Computed values

Crystal, Symmetry, Case, Method, Remark, Result
α-cristobalite SiO2(101) with 4.9 single silanols per nm², -, "etch step (*O)3SiF + H2O(g) → (*O)2SiF(OH) + *OH (H2O breaking the Si-O back bond), 1.63 nm² cell", HSE06-D3(BJ)//r²SCAN+rVV10, r2SCAN+rVV10 missed its lab check on barriers; a higher saddle may lie on the way, activation energy from the adsorbed state 1.79 eV; TS energy relative to separated reactants 1.13 eV; activation barrier in the reverse direction 0.59 eV
InP, F-43m, "slip by 1/2[1-10] on (111), in the shuffle set, with 10×10²⁰ free holes per cm³", DFT-r2SCAN, not checked against measurements, "unstable stacking-fault energy, also relaxed sideways 875 mJ/m²; u_max/u_slip on the γ-line, relaxed both normal to the plane and sideways 0.5"
hydrogen-terminated 4H-SiC(0001) surface, -, "reaction NH2(g) + H* → NH3(g) (abstraction by a radical) at a surface Si atom, 0.98 nm² cell", r²SCAN+rVV10, this method missed its lab check on barriers, "activation energy from the adsorbed state 0.02 eV; ETS relative to the separated reactants -0.11 eV; backward activation energy from the adsorbed product complex 0.91 eV; overall kinetic barrier (largest E_later − E_earlier over all pairs of states, counting desorption) 0.13 eV"
clean Mo(110) surface, -, "C atom (bonded to 3 H and C, and to Mo of the surface) of intact adsorbed acetylacetone (enol), coverage 0.89 per nm²", RPBE ΔSCF on r²SCAN+rVV10 geometries, "its lab check passed, but had no case like this", "C 1s BE (vs. EF, one-point calibration to experiment) 285.12 eV"
SiCl4 adsorbed on bare GaN(10-10), -, "coverage 1.01 per nm², intact", HSE06-D3//r²SCAN+rVV10, "not checked against measurements; at best metastable, as a reacted form is lower in r2SCAN+rVV10", adsorption energy (negative if bound) -0.81 eV
"In-Ga-Zn oxide (amorphous, 1:1:4 metal atomic ratio)", -, "Zn atom (bonded to 4 O; 3.93 Å from the defect) at an O vacancy holding one H (charge -1; as H on metal; the missing O was bonded to 4 Zn; nearest metals Zn at 1.5 Å, Zn at 1.7 Å, In at 2.1 Å, Zn at 2.7 Å and Zn at 3.3 Å)", DFT-r2SCAN, "such values missed their lab check; a learned potential made the glass; it may ionize in a larger cell; metals trap two of the electrons, and in HSE06 such forms are almost never as stable as charge +1", ⁶⁷Zn quadrupole coupling C_Q (eQV_zz/h) 16.7 MHz; quadrupolar asymmetry 0.48
zircon-type hafnium silicate, -, "substitutional Ge on the Hf site, charge -1, spin 1/2, about C2v symmetry, nucleus: O with 1 Si at 1.62 Å, 1 Ge at 2.17 Å and 1 Hf at 2.18 Å, 2.17 Å from the atom with the most spin, mean of 2 alike", PBEsol on HSE06 geometries, this charge is never the stable one, ¹⁷O A_iso -83.2 MHz; ¹⁷O axial hyperfine parameter b with A∥ = a + 2b -12.3 MHz; ¹⁷O quadrupole coupling constant 3.36 MHz; spin density integrated over the atom's Voronoi cell 0.084 electrons
"dissociation of H from adsorbed BH₂OC(CH₃)(CHC(CH₃)(O)), leaving BHOC(CH₃)(CHC(CH₃)(O))* with H* also adsorbed, at Ni(111)", -, -, r²SCAN+rVV10//rev-vdW-DF2, the same calculation in rev-vdW-DF2 missed its lab check, "forward barrier Ea,fwd, referenced to the adsorbed reactant 0.17 eV; saddle-point energy with respect to the gaseous reactant -1.88 eV"
glassy InGaZnO₄, -, "O atom (neighbours Zn at 1.98 Å (which has 4 O), In at 2.08 Å (5 O), In at 2.13 Å (4 O), Ga at 2.32 Å (4 O); 2.23 Å from the defect) at an O vacancy (charge 0; the missing O was bonded to 1 In, 2 Ga and 1 Zn; nearest metals Ga at 1.5 Å, Ga at 1.7 Å, Zn at 2.2 Å, In at 2.4 Å and Ga at 3.5 Å), 1 eV broadening, energy scale calibrated to ZnO's measured peak", r²SCAN with half a core hole, such values missed their lab check; a learned potential made the glass, "leading-edge position of the O K-edge XAS at σ_abs = 0.25 Mb 531.11 eV; absorption-weighted mean photon energy ⟨E⟩ at the O K edge from 528 to 548 eV 538.25 eV; O K-edge XANES peak energy (peak 1 of 4) 533.1 eV; O K-edge XAS peak position (peak 2 of 4) 535.4 eV; E_peak (O K-edge absorption, peak 3 of 4) 537.1 eV; O K-edge XAS peak position (4th of 4 peaks) 540.5 eV"
"In-Ga-Zn oxide (amorphous, 1:4:1 metal atomic ratio)", -, "Ga atom (with a share of the trapped electrons; neighbours O at 1.94, 2.01, 2.06 and 2.10 Å; nearest metal Ga at 2.44 Å; 1.48 Å from the defect) at an O vacancy holding one H (charge -1; as H on metal; the missing O was bonded to 3 Ga; nearest metals Ga at 1.5 Å, Ga at 1.6 Å, Ga at 2.1 Å, Ga at 2.7 Å and Ga at 3.4 Å)", DFT-r2SCAN, "a learned potential made the glass; metals trap two of the electrons, and in HSE06 such forms are almost never as stable as charge +1", change in s-orbital occupation in the atomic sphere relative to the same atom in the defect-free structure 0.13
amorphous In-Ga-Zn oxide (In:Ga:Zn = 3:1:2), -, "O atom (neighbours Ga at 1.87 Å (which has 4 O), Zn at 1.97 Å (4 O), In at 2.13 Å (5 O)), defect-free, quenched sample 5", HSE06 ΔSCF on r²SCAN geometries, not checked against measurements; a learned potential made the glass, O 1s core-level binding energy shift relative to the O average in the defect-free film -0.17 eV
"2H-WS₂:Br (P63/mmc, [Br] = 5.7×10²⁰ cm⁻³, 1.56% of S sites)", -, "bulk layered crystal, periodic array of neutral dopants, at the undoped r2SCAN+rVV10 lattice, no spin-orbit coupling", r²SCAN on r²SCAN+rVV10 geometries, the same calculation in HSE06 missed its lab check, cc component of the optical mass tensor for undoped host bands rigidly filled to the same electron density 0.566 m_e; optical effective mass normal to c of the undoped host at the same electron density in the rigid-band approximation 0.623 m_e
amorphous oxide of In and Zn in the atomic ratio 1:2, -, "Zn atom (bonded to 5 O; to 4 O without the defect; 3.99 Å from the defect) at an O vacancy holding one H (charge +1; as H on metal; the missing O was bonded to 2 In and 2 Zn; nearest metals Zn at 2.0 Å, Zn at 2.1 Å, In at 2.1 Å, In at 2.4 Å and Zn at 3.4 Å)", DFT-r2SCAN, "not checked against measurements; a learned potential made the glass; without the cell's charged background, about 0.2 eV higher per unit of positive charge; with the core hole its sign may differ", "initial-state ΔBE(Zn 1s) vs. the Zn mean in the defect-free film 0.16 eV; Zn 1s binding energy shift without final-state effects, relative to the same atom in the absence of the defect 0.04 eV"
trimolybdenum silicide, Pm-3n, substitutional Al on the Mo site, DFT-r2SCAN, not checked against measurements, "relative formation energy of Al (most stable site = 0) under extreme Mo-rich conditions, at which a native defect forms at no energy cost 3.17 eV; relative formation energy of Al (most stable site = 0) under extreme Si-rich conditions, at which a native defect forms at no energy cost 0.00 eV; ΔEf relative to the most stable Al site (midpoint chemical potentials) 1.22 eV"
orthorhombic tantalum(V) nitride, -, "substitutional Nb on the Ta site, on the 8f site with 6 N neighbours at a mean 2.09 Å, with chemical potentials relative to the elements of -1.68 eV for Nb and -1.68 eV for Ta", r²SCAN with HSE06 band edges, a lower state may be missing; not checked against measurements, formation energy at the VBM for charge state 0 0.53 eV; energy of defect formation with the Fermi level at the gap centre 0.53 eV
"hydroxylated monoclinic HfO₂(-111) surface (2.3 terminal OH/nm², 2.3 bridging OH/nm²)", -, "C atom (bonded to 3 H and O; one of 3 alike) of intact adsorbed SiPh(OMe)3, coverage 0.76 per nm²", PBEsol ΔSCF on r²SCAN+rVV10 geometries, not checked against measurements, core-level C 1s binding-energy shift (relative to C bonded to 3 H and O in gaseous SiPh(OMe)3) -0.98 eV